First-principles data

formula, space group, case, method, remark, result
NO3Sc4, "Pm-3m, #221", -, SevenNet-l3i5 (machine-learned potential), -, shear modulus (Hill average) 84.14 GPa; Young's modulus (Hill average) 219.2 GPa; elastic constant C11 358.1 GPa; elastic constant C12 99.07 GPa; elastic constant C44 62.59 GPa; Poisson's ratio (Hill average) 0.303
AgAu3O4, "P1, #1", -, SevenNet-0 (machine-learned potential), -, shear modulus (Hill average) 11.79 GPa; Young's modulus (Hill average) 32.24 GPa; highest zone-centre vibration of the computed cell 549.1 cm⁻¹; energy relative to the P-1 order with 46% unlike pairs 6.244 meV/atom; Poisson's ratio (Hill average) 0.367; longitudinal speed of sound in a polycrystal 2.430 km/s
cadmium indate (CdIn2O4), "R3m, #160", -, DFT-PBEsol, -, shear modulus (Hill average) 43.82 GPa; Young's modulus (Hill average) 119.2 GPa; elastic constant C11 212.4 GPa; elastic constant C12 111.5 GPa; elastic constant C13 102.9 GPa
Ta2MoGe2Si4, C222, -, PET-OMat-S (machine-learned potential), -, shear modulus (Hill average) 121.8 GPa; Young's modulus (Hill average) 297.2 GPa; Poisson's ratio (Hill average) 0.220; longitudinal speed of sound in a polycrystal 6.192 km/s; transverse speed of sound in a polycrystal 3.708 km/s; elastic Debye temperature 496.3 K
Pb6STe5, C2/m, -, MACE-MPA-0 (machine-learned potential), -, shear modulus (Hill average) 20.84 GPa; Young's modulus (Hill average) 53.05 GPa; Poisson's ratio (Hill average) 0.273; longitudinal speed of sound in a polycrystal 2.926 km/s; transverse speed of sound in a polycrystal 1.636 km/s; elastic Debye temperature 167.3 K
MgK2SnS4, P-42m, -, SevenNet-l3i5 (machine-learned potential), -, shear modulus (Hill average) 6.68 GPa; Young's modulus (Hill average) 18.42 GPa; elastic constant C11 27.13 GPa; elastic constant C12 24.05 GPa; elastic constant C13 19.12 GPa; elastic constant C33 56.84 GPa
AlBa6SbSn, "P-6, #174", -, PET-OMat-S (machine-learned potential), -, shear modulus (Hill average) 10.47 GPa; Young's modulus (Hill average) 26.91 GPa; elastic constant C11 34.07 GPa; elastic constant C12 18.51 GPa; elastic constant C13 12.99 GPa; elastic constant C33 31.70 GPa
PtRu9, "P-6m2, #187", -, GFN1-xTB (tight binding), -, shear modulus (Hill average) 75.06 GPa; Young's modulus (Hill average) 198.8 GPa; elastic constant C11 383.5 GPa; elastic constant C12 114.6 GPa; elastic constant C13 106.0 GPa; elastic constant C33 290.0 GPa
AgAlTe4Zn2, "I-42m, #121", -, MACE-MPA-0 (machine-learned potential), -, shear modulus (Hill average) 17.00 GPa; Young's modulus (Hill average) 44.83 GPa; elastic constant C11 54.72 GPa; elastic constant C12 33.87 GPa; elastic constant C13 34.66 GPa; elastic constant C33 54.43 GPa
CaGe2PdRh, "I-4m2, #119", -, PET-OMat-S (machine-learned potential), -, shear modulus (Hill average) 32.18 GPa; Young's modulus (Hill average) 86.12 GPa; elastic constant C11 124.5 GPa; elastic constant C12 53.27 GPa; elastic constant C13 78.34 GPa; elastic constant C33 141.4 GPa
Mg2N4SnZr, "P2/m, #10", -, SevenNet-0 (machine-learned potential), -, shear modulus (Hill average) 70.02 GPa; Young's modulus (Hill average) 184.8 GPa; Poisson's ratio (Hill average) 0.320; longitudinal speed of sound in a polycrystal 6.879 km/s; transverse speed of sound in a polycrystal 3.541 km/s; elastic Debye temperature 520.1 K
Mg2MnN4P, "Fmm2, #42", -, DFT-PBEsol, -, shear modulus (Hill average) 77.79 GPa; Young's modulus (Hill average) 201.5 GPa; highest zone-centre vibration of the computed cell 865.2 cm⁻¹; largest spin moment on one atom 3.131 μB; Poisson's ratio (Hill average) 0.295; longitudinal speed of sound in a polycrystal 8.630 km/s
Ca2I6Mn, "P-31m, #162", -, rev-vdW-DF2, -, shear modulus (Hill average) 8.12 GPa; Young's modulus (Hill average) 20.63 GPa; elastic constant C11 35.70 GPa; elastic constant C12 10.02 GPa; elastic constant C13 7.06 GPa; elastic constant C33 20.48 GPa
D022 vanadium trialuminide, -, -, PET-OMat-S (machine-learned potential), -, shear modulus (Hill average) 88.98 GPa; Young's modulus (Hill average) 214.3 GPa; elastic constant C11 210.0 GPa; elastic constant C12 108.0 GPa; elastic constant C13 51.90 GPa; elastic constant C33 244.2 GPa
BaHfO6P2, "R-3m, #166", constrained to the BaB2HfO6 lattice, DFT (r2SCAN), "doubtful: a control may not isolate what it is meant to, or may not be quite as described", shear modulus (Hill average) 42.26 GPa; Young's modulus (Hill average) 113.6 GPa
CdPbSe4Sn2, "Cmmm, #65", -, N12, -, shear modulus (Hill average) 22.91 GPa; Young's modulus (Hill average) 59.96 GPa; Poisson's ratio (Hill average) 0.308; longitudinal speed of sound in a polycrystal 3.457 km/s; transverse speed of sound in a polycrystal 1.820 km/s; elastic Debye temperature 204.0 K
AlGa2In3P3Sb3, "P31m, #157", constrained to the In3AlGa2As3Sb3 lattice, PET-MAD-S 1.6 (machine-learned potential), -, shear modulus (Hill average) 28.09 GPa; Young's modulus (Hill average) 69.71 GPa; elastic constant C11 86.20 GPa; elastic constant C12 28.71 GPa; elastic constant C13 17.39 GPa; elastic constant C33 103.8 GPa
NaS4ScSn, "Imma, #74", -, DFT-PBEsol, -, shear modulus (Hill average) 14.73 GPa; Young's modulus (Hill average) 40.54 GPa; Poisson's ratio (Hill average) 0.376; longitudinal speed of sound in a polycrystal 4.787 km/s; transverse speed of sound in a polycrystal 2.135 km/s
CoAu2Pd, P4/mmm, -, EAM (force field), -, shear modulus (Hill average) 45.02 GPa; Young's modulus (Hill average) 124.8 GPa; elastic constant C11 250.6 GPa; elastic constant C12 132.2 GPa; elastic constant C13 167.6 GPa; elastic constant C33 206.9 GPa
HfPd9Si2, P4/mmm, -, PET-MAD-S 1.6 (machine-learned potential), -, shear modulus (Hill average) 67.07 GPa; Young's modulus (Hill average) 178.1 GPa; elastic constant C11 240.3 GPa; elastic constant C12 137.3 GPa; elastic constant C13 139.1 GPa; elastic constant C33 235.6 GPa
AgPd2Zn, P4/mmm, started as P4/mmm, DFT-PBEsol, "doubtful: differences from other cells or methods may come from unequal k-meshes, smearings or other settings", shear modulus (Hill average) 50.73 GPa; Young's modulus (Hill average) 137.6 GPa
Al6GaN8Sc, "P3m1, #156", -, PET-MAD-S 1.6 (machine-learned potential), -, shear modulus (Hill average) 94.28 GPa; Young's modulus (Hill average) 242.1 GPa; elastic constant C11 348.9 GPa; elastic constant C12 118.4 GPa; elastic constant C13 101.5 GPa; elastic constant C33 342.6 GPa
Ge3Zr, "Cmcm, #63", -, DFT-PBEsol, -, shear modulus (Hill average) 69.73 GPa; Young's modulus (Hill average) 172.7 GPa; Poisson's ratio (Hill average) 0.238; longitudinal speed of sound in a polycrystal 5.323 km/s; transverse speed of sound in a polycrystal 3.120 km/s; elastic Debye temperature 393.6 K
CoFe3Mo2, "P6_3/mmc, #194", -, MACE-MPA-0 (machine-learned potential), -, shear modulus (Hill average) 92.77 GPa; Young's modulus (Hill average) 241.3 GPa; elastic constant C11 323.3 GPa; elastic constant C12 116.8 GPa; elastic constant C13 141.6 GPa; elastic constant C33 378.9 GPa